compound & space group & functional & remark & low-frequency dielectric constant \\
\hline
ordered In₀.₂₅Ga₀.₇₅N & Pm, No. 6 & PBE & doubtful & 13.0 \\